Computed values

gaseous AsMe2(NEt2), name: (diethylamino)dimethylarsine
functional: binary-encounter-Bethe (BEB) theory on Hartree-Fock orbitals with an ωB97M-V threshold
remark: not checked against measurements
Maxwellian electron-impact ionization rate coefficient at T_e = 2 eV: 8.4e-16 m³/s
Maxwellian electron-impact ionization rate coefficient at T_e = 3 eV: 5.5e-15 m³/s
Maxwellian electron-impact ionization rate coefficient at T_e = 5 eV: 3.2e-14 m³/s
Maxwellian electron-impact ionization rate coefficient at T_e = 10 eV: 1.6e-13 m³/s

gaseous SeOF3, name: trifluorooxoselenium
functional: binary-encounter-Bethe (BEB) theory on G0W0 levels//ωB97X-D3(BJ)
remark: not checked against measurements
Maxwellian electron-impact ionization rate coefficient at T_e = 2 eV: 3.1e-17 m³/s
Maxwellian electron-impact ionization rate coefficient at T_e = 3 eV: 4.5e-16 m³/s
Maxwellian electron-impact ionization rate coefficient at T_e = 5 eV: 4.7e-15 m³/s
Maxwellian electron-impact ionization rate coefficient at T_e = 10 eV: 3.5e-14 m³/s